First-principles data

Compound, Space group, Case, Method, Remark, E_form [eV]
AgPdAl₂, Fm-3m, "neutral Ag-site vacancy, 32-atom cell, from the pure elements", DFT-r2SCAN, doubtful, -0.18
Ti₂N₂ClBr, R3m, "neutral Ti-site vacancy (site 2 of 2), 24-atom cell, from the pure elements", PET-OMat-S+D3(BJ) (machine-learned potential), -, 9.97
Cd₂SnGeO₆, R3, "neutral Cd-site vacancy (site 2 of 2), 40-atom cell, from the pure elements", DFT-r2SCAN, -, 5.82
TaWMoP₃, Amm2, "neutral W on the Ta site, 30-atom cell, from the pure elements", DFT (LDA), doubtful: it includes the strain energy of another functional's geometry, 1.10
ordered Ga₀.₅Al₀.₅N, P3m1, "neutral N-site vacancy (next to 1 Al and 3 Ga), 36-atom cell, from the pure elements", DFT (LDA), doubtful: it includes the strain energy of another functional's geometry, 4.56
LaPdGa3, I-4m2, "neutral Ga vacancy (5-fold site), 25-atom cell, from the pure elements", DFT (LDA), -, 1.64
ordered WSe₁.₅Te₀.₅, P3m1, "neutral W-site vacancy (next to 6 Se), 24-atom cell, from the pure elements", DFT (LDA), doubtful: it includes the strain energy of another functional's geometry, 4.80
CaZn₅O₆, P3m1, "neutral Zn-site vacancy (site 4 of 5), 36-atom cell, from the pure elements", PBEsol+D3(BJ), doubtful: it includes the strain energy of another functional's geometry, 6.31